Calculated properties

formula & method & remark & result \\
\hline
surface reaction CH₂CHCHCHO(ads) + O(ads) → CH₂CHCHCO(ads) + OH(ads) on Rh(211) & harmonic transition-state theory on RPBE//rev-vdW-DF2 & - & log10 of the forward rate constant in s⁻¹ (200 °C, per site at unit coverages) -4.7; log10 of the forward rate constant in s⁻¹ (300 °C, per site at unit coverages) -1.7; log10 of the forward rate constant in s⁻¹ (400 °C, per site at unit coverages) 0.5; log10 of the backward rate constant in s⁻¹ (300 °C, per site at unit coverages) 1.1 \\
the reaction MoNF2* → MoNF* + F* on Mo/N-terminated β-Mo2N(001) & harmonic transition-state theory on r2SCAN+rVV10//rev-vdW-DF2 & the same calculation in rev-vdW-DF2 missed its lab check on barriers & log10 of the forward rate constant in s⁻¹ (200 °C) 6.8; log10 of the forward rate constant in s⁻¹ (300 °C) 8.0; log10 of the forward rate constant in s⁻¹ (400 °C) 8.8; log10 of the backward rate constant in s⁻¹ (300 °C, per site at unit coverages) 7.3 \\
CHOH* → COH* + H* on Mo(321) & harmonic transition-state theory on optB88-vdW//rev-vdW-DF2 & the same calculation in rev-vdW-DF2 missed its lab check on barriers & log10 of the forward rate constant in s⁻¹ (200 °C) 10.1; log10 of the forward rate constant in s⁻¹ (300 °C) 10.7; log10 of the forward rate constant in s⁻¹ (400 °C) 11.1; log10 of the backward rate constant in s⁻¹ (300 °C, per site at unit coverages) 3.4 \\
Ni(CH₃CH(CH₂)NC(CH₃)NCH(CH₃)CH₃)* → Ni* + CH₃CH(CH₂)NC(CH₃)NCH(CH₃)CH₃* on NiAl(110) (mixed Al/Ni termination) & harmonic transition-state theory on optB88-vdW//rev-vdW-DF2 & the same calculation in rev-vdW-DF2 missed its lab check on barriers; the saddle has no imaginary mode on a rigid slab & log10 of the forward rate constant in s⁻¹ (200 °C) 7.9; log10 of the forward rate constant in s⁻¹ (300 °C) 8.7; log10 of the forward rate constant in s⁻¹ (400 °C) 9.2; log10 of the backward rate constant in s⁻¹ (300 °C, per site at unit coverages) 10.0 \\